The reaction O-H* + MoO2Cl2 → O-MoO2Cl* + HCl at a full inhibitor layer of ethanol (bound by EtOH + OH* → C2H5O* + H2O; 3.4 per nm²), less one molecule per cell, on a-SiO<sub>2</sub> with an OH site density of 4.1 sites/nm² (in-plane cell area 1.45 nm², pressure of the gas 10 Pa) was studied in transition-state theory on r2SCAN+rVV10 (remark: not checked against measurements; one patch of a glass that a learned potential made; the slab has a lower form; with estimated vibrations), where its 400 °C desorption rate constant of the gaseous product, as log10(k/s⁻¹) equals 12.2 and its log10 of the reactive sticking coefficient at 400 °C equals -4.0.

Within transition-state theory on r2SCAN+rVV10, the reaction O-H* + MoO2Cl2 → O-MoO2Cl* + HCl at a full inhibitor layer of 1,3-diisopropylimidazol-2-ylidene (bound by IiPr → IiPr*; 0.9 per nm²) on a-Al<sub>2</sub>O<sub>3</sub> with an OH site density of 7.2 sites/nm² (in-plane cell area 1.11 nm², pressure of the gas 10 Pa) (remark: not checked against measurements; one patch of a glass that a learned potential made; the slab has a lower form; with estimated vibrations) is found to have a 400 °C desorption rate constant of the gaseous product, as log10(k/s⁻¹) of 10.0 and a log10 of the reactive sticking coefficient at 400 °C of 0.0.